Calculations on an oxygen–germanium defect pair (OC–GeSi) in 4H-SiC (4H polytype, charge +2, C3v symmetry, atom: the defect's O, with 3 Si and 1 Ge as neighbours) with RPBE at r2SCAN's lattice yield a single-atom (Einstein) wavenumber (stiffest axis, with all other atoms held) of 409 cm-1.